Computed values

When a two-dimensional crystal of monoclinic In<sub>3</sub>Se<sub>2</sub>S (#8) (1 layer) is calculated with PBE+D3(BJ), the energy of cleavage is 0.30 J/m².

We ran rev-vdW-DF2 on a two-dimensional crystal of rhombohedral calcium dichloride (#166) (2 layers) and found that its energy of cleavage is 0.18 J/m².

We ran PBE+D3(BJ) on a two-dimensional crystal of monoclinic ZrPtSe<sub>4</sub> (#10) (3 layers) (remark: doubtful: the cells may differ in a second way, such as a distortion that only some of them made, so their differences needn't come from the stated change) and found that its energy of cleavage is 0.19 J/m².

We ran PBE+D3(BJ) on a sheet of Mo₃ReS₈ (Cm, monoclinic) (2-layer) and found that its energy of cleavage is 0.58 J/m².